First-principles data

Calculations on S substituting for O (site 2 of 3) in NaGeSbO5 in C2/c (1 in 20) with r²SCAN yield a substitution energy of 3.1 eV.

Calculations on Te substituting for As (site 1 of 2) in In2Ga2PAs3 in C2 (1 in 12) with r2SCAN+SOC (remark: doubtful) yield a substitution energy of 0.9 eV.